Computed values

Formula, Symmetry, Case, Theory, Mean distance to the nearest neighbour [Å], Shortest distance from Ga to its first shell of neighbours [Å], Longest distance from Ga to its first shell of neighbours [Å]
GaAl₃N₄, C2/m, "-1.5% biaxial strain in the (001) plane, other dimensions held", r2SCAN meta-GGA, 2.004, 2.050, 2.066